Crystal, Symmetry, Theory, Result
Na1 Nd1 O8 Se2, No. 119, r2SCAN, in-plane (ab) electron effective mass 0.56 m0; effective mass of electrons along the crystallographic c axis 0.58 m0
Li2 Pu1 S4 Y1, No. 10, r2SCAN, electron effective mass along the b axis 4.9 m0
BaCaTe2, P63/mmc, r2SCAN+rVV10, in-plane (ab) electron effective mass 0.57 m0; effective mass of electrons along the crystallographic c axis 0.38 m0
RbK3Ag2As2, Pm, r2SCAN+rVV10, electron effective mass along the b axis 0.21 m0; electron effective mass along a direction 9° from [10−1] 0.63 m0; electron effective mass along a direction 7° from [101] 0.98 m0
KCoUSe3, Cmcm, r2SCAN+rVV10, effective mass of electrons along the crystallographic c axis 3.2 m0; electron effective mass along the a axis 3.9 m0; electron effective mass along the b axis 4.4 m0
metavariscite (AlPO4·2H2O), -, r2SCAN, electron effective mass in a direction tilted 9 degrees from the c axis 0.50 m0; electron effective mass along the b axis 0.51 m0; electron effective mass m* along a direction tilted 9° from the reciprocal axis a* 0.52 m0
Cr2 Eu1 K1 O8, No. 12, r2SCAN, electron effective mass along the a axis 10 m0; electron effective mass along the b axis 25 m0
V4Co5Sb5, I-4, r2SCAN, in-plane (ab) electron effective mass 3.7 m0; effective mass of electrons along the crystallographic c axis 1.1 m0
C12H13N3O, No. 2, r2SCAN+rVV10, electron effective mass along a direction 16° from the reciprocal axis c* 5.4 m0; electron effective mass at 9° from the b axis 16 m0
Fe1 Np1 O6 Zn2, No. 2, r2SCAN+U, electron effective mass along a direction 13° from the reciprocal axis c* 3.6 m0; electron effective mass along a direction 18° from [1−10] 4.1 m0; electron effective mass along a direction 13° from [110] 4.5 m0
Ba2 Br8 Pu1 Rb1, No. 47, r2SCAN+rVV10, electron effective mass along the a axis 17 m0
Ca1 Cs2 Te2, No. 72, r2SCAN+rVV10, effective mass of electrons along the crystallographic c axis 0.28 m0; electron effective mass along the a axis 0.32 m0; electron effective mass along the b axis 0.37 m0
KBaPS4, Pnma, r2SCAN+rVV10, electron effective mass along the b axis 0.59 m0; effective mass of electrons along the crystallographic c axis 0.82 m0; electron effective mass along the a axis 1.2 m0
potassium neodymium tetraphosphate (KNdP4O12), No. 15, r2SCAN, electron effective mass along the b axis 0.50 m0; electron effective mass along a direction 10° from [100] 0.53 m0; electron effective mass along a direction 10° from the reciprocal axis c* 0.57 m0
Ba1 F6 Ga1 K1, No. 149, r2SCAN, in-plane (ab) electron effective mass 0.57 m0; effective mass of electrons along the crystallographic c axis 0.56 m0
Ca2 Cl2 Ni1 O10 Te4, No. 2, r2SCAN+U, electron effective mass along a direction 5° from [101] 1.3 m0; electron effective mass along a direction 13° from [11−1] 1.9 m0; electron effective mass along a direction 17° from [1−10] 2.6 m0
F7 Pu2 Tl1, No. 65, r2SCAN, effective mass of electrons along the crystallographic c axis 7.2 m0
Mn1 Nb1 O6 Zn2, No. 1, r2SCAN+U, electron effective mass in a direction tilted 12 degrees from the c axis 0.70 m0; electron effective mass along a direction 12° from [100] 0.95 m0
V2O3, Iba2, r2SCAN+U, electron effective mass along the a axis 2.4 m0; effective mass of electrons along the crystallographic c axis 2.5 m0; electron effective mass along the b axis 2.8 m0
K2PbCrCl6, P-1, r2SCAN+U+rVV10, electron effective mass along the b axis 2.3 m0; electron effective mass along a direction 2° from [100] 15 m0
B4 F2 H5 Na1 O8, No. 2, r2SCAN, electron effective mass m* along a direction tilted 2° from the reciprocal axis a* 0.51 m0; electron effective mass at 4° from the b axis 0.65 m0; electron effective mass along a direction 7° from the reciprocal axis c* 0.67 m0
Ce1 K2 O12 W3, No. 166, r2SCAN, in-plane (ab) electron effective mass 26 m0; effective mass of electrons along the crystallographic c axis 11 m0
BaAgIrF6, P312, r2SCAN, in-plane (ab) electron effective mass 0.60 m0; effective mass of electrons along the crystallographic c axis 0.66 m0
Bi1 Pm3 S8 Tl4, No. 166, r2SCAN+rVV10, in-plane (ab) electron effective mass 0.47 m0; effective mass of electrons along the crystallographic c axis 0.35 m0